At the HSE level, a Mo–O defect pair (Mo_In–Oᵢ) in bixbyite In₂O₃ (charge 0, spin 1/2, on the In site with 6 O at a mean 2.19 Å, about C1 symmetry, nucleus: In with 6 O at 2.12 to 2.22 Å, 3.66 Å from the atom with the most spin) shows a quadrupolar coupling constant C_Q of ¹¹⁵In of 227 MHz, a η_EFG of 0.27, a net spin within the atom's Voronoi cell of 0.003 electrons, a net s-electron spin within the atom's projector augmented-wave sphere of 0.002 electrons and a p-projected spin magnetization within the atom's PAW sphere of 0.002 electrons.